Simulation summary

## Y₂HfO₅ (space group Cmcm, orthorhombic)
r2SCAN results
average volume per atom: 15.5 Å³/atom

## ordered Cd₀.₄Hg₀.₄Zn₀.₂Se (space group R3m, rhombohedral)
HSE06 results
calculated VBM–CBM gap: 0.62 eV

## Fr2AsOCl5 (space group I4mm)
LMBJ results
calculated VBM–CBM gap: 2.05 eV

## ordered ScZr₀.₅Ti₀.₅Au₄ (space group I4/mmm, tetragonal)
PBEsol results
magnetic moment per atom: 0.04 μ_B/atom